First-principles data

According to DFT-r2SCAN, an isolated Ga impurity in FeB-type TiSi [Pnma] (remark: it replaces Si) has a solution enthalpy at the solid solubility limit of 0.17 eV and a volume change of 3.0 Å³ per solute atom.